DFT results

1. Ga₄N₃Sb [#156], under 2 GPa pressure: DFT (r2SCAN) average DOS within approximately ±0.2 eV of the Fermi level 0.133 states/eV per atom
2. orthorhombic copper germanium selenide: DFT-LDA average DOS within approximately ±0.2 eV of the Fermi level 0.163 states/eV per atom
3. Cu2MgSiSe4 [P-3m1]: DFT (PBE) average DOS within approximately ±0.2 eV of the Fermi level 0.467 states/eV per atom
4. Nb₂Sc₂CN₃ [#166]: DFT (PBEsol) average DOS within approximately ±0.2 eV of the Fermi level 0.327 states/eV per atom
5. RuBaN₂ [#160]: r²SCAN+rVV10 average DOS within approximately ±0.2 eV of the Fermi level 0.482 states/eV per atom, avg. Fermi velocity v_F 2.981 10⁵ m/s
6. In3NSb2 [Immm], at 4.5 GPa: WC average DOS within approximately ±0.2 eV of the Fermi level 0.320 states/eV per atom
7. NbYSe₂Te₂ [#187], under 8 GPa pressure: LDA (VWN) average DOS within approximately ±0.2 eV of the Fermi level 0.958 states/eV per atom
8. SnMoS₃Se [#6]: rVV10 average DOS within approximately ±0.2 eV of the Fermi level 0.447 states/eV per atom
9. NbTaO₄ [#65]: WC average DOS within approximately ±0.2 eV of the Fermi level 0.502 states/eV per atom
10. SnCo₂Ag [#216]: DFT-LDA average DOS within approximately ±0.2 eV of the Fermi level 1.548 states/eV per atom, avg. Fermi velocity v_F 2.005 10⁵ m/s, spin polarisation near the Fermi level -72.29 %, maximum site-projected spin moment 1.530 μB
11. Pd [Fm-3m], at 10 GPa: LAK average DOS within approximately ±0.2 eV of the Fermi level 2.062 states/eV per atom, avg. Fermi velocity v_F 2.785 10⁵ m/s, direction-averaged Drude plasma frequency 6.992 eV, ρ × λ (directional average) 4.859 10⁻¹⁶ Ω m² [experimental value: Pd (Fm-3m) at ambient pressure: plasma energy 6.5 eV (crystalline, Drude range up to 0.16 eV, damping 0.16 eV, optical)]
12. SnNiCu₂ [#59]: TPSS average DOS within approximately ±0.2 eV of the Fermi level 0.396 states/eV per atom
13. TiAgS₂ [#160], lattice fixed to that of AgZrS₂: DFT (PBEsol) average DOS within approximately ±0.2 eV of the Fermi level 0.668 states/eV per atom, avg. Fermi velocity v_F 2.777 10⁵ m/s, spin polarisation near the Fermi level 11.61 %, maximum site-projected spin moment 0.179 μB
14. NiPtCo₆ [#187], uniaxially strained by +1% along [112̄0]: DFT (PBEsol) average DOS within approximately ±0.2 eV of the Fermi level 0.704 states/eV per atom, spin polarisation near the Fermi level -51.34 %, maximum site-projected spin moment 1.690 μB, E_strain 0.948 meV atom⁻¹, stress along the uniaxial loading direction (positive for tension) 2.690 GPa
15. Pt₂Ge [#194], under 3 GPa pressure: DFT (PBEsol) average DOS within approximately ±0.2 eV of the Fermi level 0.556 states/eV per atom
16. SbVN₂Cl₂, two-dimensional structure, biaxially strained in plane by +0.8%: DFT-LDA average DOS within approximately ±0.2 eV of the Fermi level 0.360 states/eV per atom
17. TiTaS₂Se₂ [#12], (100) biaxial strain, ε = +0.75%: PBE+D3(BJ) average DOS within approximately ±0.2 eV of the Fermi level 0.425 states/eV per atom, E_strain 1.090 meV atom⁻¹, direction-averaged in-plane stress σ_ip (positive for tension) 1.294 GPa
18. Pb₂Al₂Ba₃ [#71], lattice fixed to that of Ba₃Al₂Sn₂: vdW-DF-C09 average DOS within approximately ±0.2 eV of the Fermi level 0.350 states/eV per atom
19. alpha-titanium [#194]: WC average DOS within approximately ±0.2 eV of the Fermi level 1.059 states/eV per atom
20. PbNi3SnS2 [R-3m]: rSCAN average DOS within approximately ±0.2 eV of the Fermi level 0.499 states/eV per atom
21. RuHfSr₂O₆ [#87]: DFT (PBE) average DOS within approximately ±0.2 eV of the Fermi level 0.267 states/eV per atom, spin polarisation near the Fermi level -98.47 %, maximum site-projected spin moment 1.211 μB
22. PtLiF₆ [#148], uniaxially strained by -0.5% along [0001]: AM05 average DOS within approximately ±0.2 eV of the Fermi level 0.928 states/eV per atom
23. CoPdPt₂Si₄ [#6]: DFT (PBEsol) average DOS within approximately ±0.2 eV of the Fermi level 0.276 states/eV per atom
24. SmVO3 [Pm-3m]: DFT (PBEsol) average DOS within approximately ±0.2 eV of the Fermi level 2.014 states/eV per atom, spin polarisation near the Fermi level 82.03 %, maximum site-projected spin moment 5.399 μB